DFT results

Within PBEsol+D3, GaS (P63/mmc) (started as wurtzite) is found to have an electronic DOS in a window of about ±0.2 eV centered on the Fermi energy of 0.372 states/eV per atom, a ⟨vF⟩ of 6.632 10⁵ m/s and a ΔE (vs. P63/mmc phase) of 280.6 meV/atom.
Within DFT (PBE), LiMgP (P4/nmm) (remark: doubtful) is found to have an electronic DOS in a window of about ±0.2 eV centered on the Fermi energy of 0.044 states/eV per atom.
MoFeAl6 (C2/m) (+2.4% biaxial strain in the (100) plane) was studied in DFT (PBE), where its electronic DOS in a window of about ±0.2 eV centered on the Fermi energy equals 0.518 states/eV per atom.
ordered NiGe0.5Si0.5 (P2_1) (under biaxial strain of +1% in the (001) plane, other dimensions fixed) was studied in DFT (r2SCAN), where its electronic DOS in a window of about ±0.2 eV centered on the Fermi energy equals 0.342 states/eV per atom, its strain energy per atom equals 2.587 meV/atom and its ⟨σ∥⟩ (tension positive) equals 3.483 GPa.
Within DFT (PBE), HfWTa2Si4 (Pm) is found to have an electronic DOS in a window of about ±0.2 eV centered on the Fermi energy of 0.480 states/eV per atom.
Within DFT (PBEsol), SrLa (R-3m) is found to have an electronic DOS in a window of about ±0.2 eV centered on the Fermi energy of 1.692 states/eV per atom, a ⟨vF⟩ of 2.549 10⁵ m/s and a ΔE (vs. Cmmm phase) of -21.85 meV/atom.
Within WC, AlCo (Pm-3m) (on the lattice of TiCo) is found to have an electronic DOS in a window of about ±0.2 eV centered on the Fermi energy of 0.661 states/eV per atom, a ⟨vF⟩ of 2.645 10⁵ m/s and a largest atomic spin magnetic moment of 0.000 Bohr magnetons.
HfVO4 (I-4m2) (on the lattice of TiVO4) was studied in DFT (PBE), where its electronic DOS in a window of about ±0.2 eV centered on the Fermi energy equals 0.473 states/eV per atom, its spin polarization near the Fermi level equals 89.83 % and its largest atomic spin magnetic moment equals 0.948 Bohr magnetons.
Within revTPSS, SiMoN2 (P4/mmm) is found to have an electronic DOS in a window of about ±0.2 eV centered on the Fermi energy of 0.554 states/eV per atom and a ⟨vF⟩ of 5.966 10⁵ m/s.
Within DFT-LDA, Mg4Ni3 (C2/m) (under biaxial strain of -4.5% in the (001) plane, other dimensions fixed) is found to have an electronic DOS in a window of about ±0.2 eV centered on the Fermi energy of 0.566 states/eV per atom.
Within DFT (PBE), TaW2N3 (I4/mmm) (lattice parameters set to TaNb2N3 values) is found to have an electronic DOS in a window of about ±0.2 eV centered on the Fermi energy of 0.599 states/eV per atom.
Mo4MnFeB4 (P4/m) was studied in DFT (r2SCAN), where its electronic DOS in a window of about ±0.2 eV centered on the Fermi energy equals 0.381 states/eV per atom, its spin polarization near the Fermi level equals -8.42 % and its largest atomic spin magnetic moment equals 2.469 Bohr magnetons.